Calculated properties

## zircon (ZrSiO₄), (P_Si–Y_Zr) defect complex, charge +1, spin 1/2, about Cs symmetry, nucleus: P with 4 O at 1.53 to 1.54 Å, part of the defect, 5.29 Å from the atom with the most spin
HSE06 results
net spin on the atom (in its Voronoi cell): 0.000 electrons

## rhombohedral LaAlO3 (R-3c), Ga migration by the interstitial mechanism, path: the lowest for long-range travel, charge +1
r2SCAN results
remark: rough, as the host's stress is far from linear; a rival form or path lies close; not checked against measurements
lowest principal value of the saddle's elastic dipole less the ground state's orientation average (positive if it expands the crystal): -4.9 eV
middle principal value of the saddle's elastic dipole less the ground state's orientation average (positive if it expands the crystal): -2.3 eV
highest principal value of the saddle's elastic dipole less the ground state's orientation average (positive if it expands the crystal): 25.4 eV

## fluorinated m-ZrO₂(1̄11) (18.0 F/nm²), recoil ejection of ZrF from the surface, single trajectory, E_recoil = 17.5 eV, ZrF with its bridging ligands kicked collectively along the outward normal, 3 Zr–O + 3 Zr–F + 1 F–Zr bonds to the surface, Zr depth 2.30 Å below the top atom, cell area 1.33 nm², 0 K, leaving fragment = kicked atoms + ligands still attached − any lost
r2SCAN molecular dynamics results
remark: may be off, as the trajectory didn't conserve energy well
kinetic energy of the departing fragment along the normal (at 94.34 fs): 2.26 eV
kinetic energy of the departing fragment along the normal (at 121.93 fs): 1.77 eV
kinetic energy of the departing fragment along the normal (at 156.41 fs): 0.68 eV
kinetic energy of the departing fragment along the normal (at 216.1 fs): 0.22 eV
kinetic energy of the departing fragment along the normal (at 278.72 fs): 0.44 eV
kinetic energy of the departing fragment along the normal (at 326.72 fs): 0.83 eV

## Al(C2H5)3 adsorbed on Al-terminated Al3Ti(110) precovered with 2.9 N(CH3)2 per nm², 1.4 nm² cell
r2SCAN+rVV10//rev-vdW-DF2 results
remark: the same calculation in rev-vdW-DF2 missed its lab check on clean surfaces; it may split as it lands
adsorption energy (negative if bound): -0.84 eV